Computed values

At the DFT-LDA level, wurtzite AlN with Sc on 8.33% of the cation sites (stress-free, one quasi-random Al44Sc4N48 cell, uniform polarization reversal through the layered hexagonal structure) (remark: not checked against measurements) shows a switching barrier Eb of 147.9 meV per formula unit and an E_reversed − E_initial (dopants fixed in place) of 0.0 meV per formula unit.